LaTa$_3$O$_9$ (space group #12), +1.6% [001] uniaxial strain by DFT (PBEsol) (remark: doubtful) => mean electron effective mass 0.46 electron masses
tetragonal calcium titanate, -3% [110] uniaxial strain by GLLB-SC (remark: doubtful) => mean electron effective mass 1.00 electron masses
Ba2SnTiO6 (space group P4/mmm), -0.5% biaxial strain in the (110) plane by DFT (PBE) => mean electron effective mass 0.66 electron masses
GeSi$_2$O$_6$ (space group #21), -1% [100] uniaxial strain by DFT (PBE) => mean electron effective mass 0.54 electron masses
MgPb$_4$Se$_3$Te$_2$ (space group #8) by DFT (PBE) (remark: doubtful) => mean electron effective mass 0.21 electron masses
Na$_2$BiSbO$_6$ (space group #146) by PBE+D3(BJ) => mean electron effective mass 0.41 electron masses
Pb$_2$BiVO$_6$ (space group #38) by WC => mean electron effective mass 0.73 electron masses
ordered Zr$_{0.75}$Hf$_{0.25}$O$_2$ (space group #38), -1% [100] uniaxial strain by DFT (PBE) => mean electron effective mass 0.86 electron masses
TiSiO$_4$ (titanium orthosilicate) (space group #65) by DFT (PBEsol) => mean electron effective mass 0.82 electron masses
Ba4Zr3HfO12 (space group P4/mmm) by DFT (PBEsol) => mean electron effective mass 0.49 electron masses
K3TaNb2O9 (space group Cm), +2% biaxial strain in the (001) plane by DFT (PBEsol) => mean electron effective mass 0.50 electron masses
Se (space group P3121) by DFT (PBE) (remark: doubtful: it relaxed to a cell whose proportions differ from the given one's by over 8%) => mean electron effective mass 0.25 electron masses
Li$_4$ZrCO$_6$ (space group #5), fixed Li$_4$TiCO$_6$ cell by r2SCAN meta-GGA => mean electron effective mass 1.58 electron masses
Sc$_3$YAl$_2$N$_6$ (space group #25) by mBJ (remark: doubtful) => mean electron effective mass 0.43 electron masses
La$_2$GeSiO$_7$ (space group #8) by r2SCAN+D3(BJ)-ATM => mean electron effective mass 0.55 electron masses
LaScO$_3$ (lanthanum scandate) (space group #156) by DFT (PBE) => mean electron effective mass 1.04 electron masses
InAl$_2$N$_3$ (space group #9), ε$_{biax}$ = -2.25% in the (001) plane, all other strains zero by DFT (PBE) => mean electron effective mass 0.26 electron masses
Li2TaNbO6 (space group R-3), -1% uniaxial strain along [1-100] by PW91 (remark: doubtful) => mean electron effective mass 0.61 electron masses
AlSb (aluminum antimonide) (space group #216), +3% equibiaxial strain in (001) by DFT (PBE) (remark: doubtful) => mean electron effective mass 0.06 electron masses [experimental value: unstrained AlSb (F-43m): electron mass = 0.3 m_e (optical)]
Lu2Si2O7 (space group Fd-3m), -1% uniaxial strain along [110] by MS2 (remark: doubtful) => mean electron effective mass 1.75 electron masses
ordered Sc$_{0.5}$Al$_{0.5}$N (space group #156) by GLLB-SC => mean electron effective mass 0.33 electron masses
Si$_2$CO$_6$ (space group #5), -1.2% [010] uniaxial strain by DFT (PBE) => mean electron effective mass 0.75 electron masses
Li$_4$AgF$_5$ (space group #12), -0.75% equibiaxial strain in (001) by DFT (PBEsol) => mean electron effective mass 1.06 electron masses
KTlAl$_2$F$_8$ (space group #65) by DFT (PBEsol) => mean electron effective mass 0.74 electron masses